Calculated properties

r2SCAN meta-GGA run on orthorhombic LaGaO3 (lanthanum gallate) in Imma, #74 finished: ⟨V_Bader⟩(La) = 17.3 Å3, ⟨V_Bader⟩(Ga) = 6.6 Å3, ⟨V_Bader⟩(O) = 11.7 Å3
r2SCAN meta-GGA run on orthorhombic Ge2 Ir1 Y1 in Immm, #71 finished: ⟨V_Bader⟩(Y) = 15.2 Å3, ⟨V_Bader⟩(Ir) = 23.3 Å3, ⟨V_Bader⟩(Ge) = 18.6 Å3